Within a search for surface states (r2SCAN), wurtzite-derived BeSiN2 (face: (1 0 0)) is found to have a calculated energy range of the band gap covered by surface states of 2.97 eV, a calculated extent of occupied surface states into the band gap of 0.95 eV and a calculated energy depth to which empty surface states extend into the bandgap of 2.02 eV.

YSc3O6 in Ia-3 was studied in a search for surface states (r2SCAN), where its calculated energy range of the band gap covered by surface states equals 0.36 eV, its calculated extent of occupied surface states into the band gap equals 0.36 eV and its calculated energy depth to which empty surface states extend into the bandgap equals 0.00 eV.